ZB InP, phosphorus-on-indium antisite defect complexed with a carbon substitutional on phosphorus, charge 0, spin 1/2, about Cs symmetry, nucleus: In with 4 P at 2.56 to 2.57 Å, 6.57 Å from the atom with the most spin by HSE06 hybrid DFT (remark: the isotropic part lacks core polarization) -> principal ¹¹⁵In hyperfine coupling constant of smallest magnitude 81.4 MHz, A(¹¹⁵In) principal value (second largest in magnitude) 82.3 MHz, largest-magnitude principal component of the indium-115 hyperfine interaction 91.1 MHz
bixbyite In2O3 in Ia-3, Cd on In's site, charge 0, spin 1/2, on the In site with 6 O at a mean 2.19 Å, about C2 symmetry, nucleus: In with 6 O at 2.13 to 2.20 Å, 4.14 Å from the atom with the most spin, mean of 2 alike by HSE06 hybrid DFT (remark: the isotropic part lacks core polarization) -> principal ¹¹⁵In hyperfine coupling constant of smallest magnitude -27.1 MHz, A(¹¹⁵In) principal value (second largest in magnitude) -27.2 MHz, largest-magnitude principal component of the indium-115 hyperfine interaction -28.6 MHz